magnesium cadmium oxide (MgCd₂O₃) in Cmc2₁, (100) facet, film 15.8 angstroms in thickness
functional: r2SCAN
surface energy: 1.0 J/m²

intermetallic TaNbSn in I4mm, (110) facet, film 12.4 angstroms in thickness
functional: HSE06
remark: doubtful: it includes the strain energy of another functional's geometry
surface energy: 1.8 J/m²

lanthanum gold zinc arsenide (LaAuZnAs₂) in P3m1, (11-20) facet, film 4.3 angstroms in thickness
functional: vdW-DF2
remark: doubtful: it includes the strain energy of another functional's geometry
surface energy: 0.5 J/m²

lanthanum nickel telluride (La₅NiTe₂) in Pbam, (100) facet, film 12.1 angstroms in thickness
functional: PBEsol
surface energy: 0.8 J/m²

K2HgCl4 in C2/m, (010) surface, 6.2 Å film
functional: r2SCAN
surface energy: 0.2 J/m²

Ta2AlO6 in P42/mnm, (001) surface, 8.9 Å film
functional: PET-OMat-S (machine-learned potential)
surface energy: 1.9 J/m²

intermetallic Au₂Cu₃ in Immm, (110) facet, film 8.6 angstroms in thickness
functional: SG4
remark: doubtful: it includes the strain energy of another functional's geometry
surface energy: 1.4 J/m²
experiment: Cu0.6Au0.4 (alloy): mean surface energy 0.93 J/m² (1123 K)

Pb₃CdSeTe₃ in Amm2, (010) facet, film 13.2 angstroms in thickness
functional: PBEsol
remark: doubtful: the cell's symmetry or starting geometry may have kept it from a lower structure
surface energy: 0.5 J/m²

zirconium gold gallium nitride (Zr₄AuGaN₂) in P-6m2, (11-20) facet, film 6.5 angstroms in thickness
functional: PBEsol
surface energy: 1.9 J/m²

Mo2SiGe3 in Cm, (010) surface, 9.8 Å film
functional: r2SCAN+D3(BJ)
remark: doubtful: it includes the strain energy of another functional's geometry
surface energy: 2.6 J/m²

barium magnesium zinc germanide (BaMg₂Zn₂Ge₂) in R-3m, (11-20) facet, film 11.2 angstroms in thickness
functional: PBEsol
surface energy: 0.6 J/m²

Al2BAs3 in Imm2, (010) surface, 11.4 Å film
functional: HSE06
surface energy: 1.0 J/m²

BaY3Ru in P63/mmc, (10-10) surface, 6.7 Å film
functional: HSE06
remark: doubtful: it includes the strain energy of another functional's geometry
surface energy: 0.5 J/m²

strontium nickel germanide (Sr₂NiGe) in R3m, (11-20) facet, film 6.3 angstroms in thickness
functional: MACE-MPA-0 (machine-learned potential)
surface energy: 0.6 J/m²

gold indium telluride (AuInTe₂) in P2₁, (100) facet, film 20.5 angstroms in thickness
functional: PET-MAD-S 1.6+D3(BJ) (machine-learned potential)
surface energy: 0.2 J/m²

intermetallic Zr₃Ga₃Al in C2/m, (100) facet, film 9.7 angstroms in thickness
functional: LDA
remark: doubtful: it includes the strain energy of another functional's geometry
surface energy: 1.9 J/m²

Be₂Pr₂GeO₇ in P-42₁m, (100) facet, film 3.8 angstroms in thickness
functional: PBEsol
remark: not the ground state
surface energy: 1.2 J/m²

intermetallic UPt₃ in P6₃/mmc, (0001) facet, film 7.4 angstroms in thickness
functional: HSE06
remark: doubtful: it includes the strain energy of another functional's geometry
surface energy: 1.1 J/m²

intermetallic Ba₃Pt₇Ga₂ in C2/m, (100) facet, film 13.8 angstroms in thickness
functional: SOGGA
remark: doubtful: it includes the strain energy of another functional's geometry
surface energy: 1.2 J/m²

barium palladium aluminum antimonide (Ba₂Pd₆AlSb) in R-3m, (11-20) facet, film 6.8 angstroms in thickness
functional: optB88-vdW
remark: doubtful: it includes the strain energy of another functional's geometry
surface energy: 0.8 J/m²

NiAs-type BaO in P63/mmc, (11-20) surface, 11.2 Å film
functional: r2SCAN+rVV10
surface energy: 0.8 J/m²

Ni2AlP in P21/c, (010) surface, 8.2 Å film
functional: PBEsol
surface energy: 1.7 J/m²

Heusler NbNi₂Ga, (110) facet, film 6.3 angstroms in thickness
functional: MACE-MPA-0 (machine-learned potential)
surface energy: 1.8 J/m²

intermetallic IrCo₂AgAl₄ in R-3m, (11-20) facet, film 8.4 angstroms in thickness
functional: r2SCAN
surface energy: 1.6 J/m²

niobium tungsten silicide (NbW₂Si₆) in I4/mmm, (110) facet, film 9.1 angstroms in thickness
functional: PBEsol
surface energy: 2.4 J/m²

Zr₈N₂O in C2/m, (010) facet, film 3.8 angstroms in thickness
functional: PBEsol
surface energy: 2.2 J/m²

CoSi in Pnma, (100) surface, 5.3 Å film
functional: MACE-MPA-0 (machine-learned potential)
surface energy: 2.3 J/m²

HfNb3CN2 in Imm2, (100) surface, 11.0 Å film
functional: LDA
remark: doubtful: it includes the strain energy of another functional's geometry
surface energy: 2.2 J/m²

ordered In₀.₅Ga₀.₅As₀.₇₅Sb₀.₂₅ in Cm, (010) facet, film 6.3 angstroms in thickness
functional: r2SCAN
surface energy: 0.5 J/m²

yttrium niobium iridium antimonide (YNbIr₂Sb₂) in Pmn2₁, (110) facet, film 8.0 angstroms in thickness
functional: HSE06
remark: doubtful: it includes the strain energy of another functional's geometry
surface energy: 1.9 J/m²

Bi₃AsSe₂ in C2/c, (010) facet, film 20.7 angstroms in thickness
functional: PET-OMat-S (machine-learned potential)
surface energy: 0.2 J/m²

La3AuZn2 in P4/mmm, (110) surface, 7.9 Å film
functional: PET-OMAD-S (machine-learned potential)
surface energy: 0.7 J/m²